First-principles data

- tetragonal Ba2CuO4Sc (P4/mmm), (100) surface plane: r2SCAN+rVV10 surface formation energy 1.12 J/m2